Computed values

La2Cl3Br3 in Pm was studied in PBE, where its calculated electronic band gap equals 3.45 eV.
3R-MoSSe in R3m (-1% biaxial strain in the (0001) plane) was studied in PBE+D3(BJ), where its strain component in the direction normal to (0001) equals 0.577 %.